PtCoGe (No. 156), neutral antisite Ge on the Pt sublattice (Ge_Pt) (14-fold site), 36-site supercell
functional: PBEsol
remark: doubtful
average outward movement of the atoms coordinating the defect site: 0.003 angstrom
maximum host-atom displacement: 0.220 angstrom

CsLi2Br3 (No. 115), Se-on-Br substitution (Se_Br) (4-fold site), substituted fraction x = 1/24
functional: HSE06
computed largest spacing between adjacent energy levels near the Fermi level: 3.238 eV
computed HOMO-LUMO gap: 1.803 eV
M_tot per cell: 1 μB
largest on-site spin moment: 0.603 μB

Zr2WMo3 (R-3m), neutral W-on-Zr antisite, 24-atom cell
functional: vdW-DF3-opt1
density of states within about 0.4 eV of the Fermi energy: 0.660 states/eV per atom

ZrPd5Zn4 (No. 123)
functional: HSE06
remark: doubtful: it includes the strain energy of another functional's geometry
ΔH_f: -0.72 eV/atom